First-principles data

formula & case & theory & remark & impurity segregation energy with respect to the substitutional position in bulk Al (negative = attractive) [eV] \\
\hline
Si segregated at the Σ3 (112)[1$\bar{1}$0] symmetric tilt grain boundary in fcc Al & substituted for the most compressed Al atom, one solute atom per 0.78 nm² of grain boundary & DFT (r2SCAN) & this method missed its lab check & -0.22 \\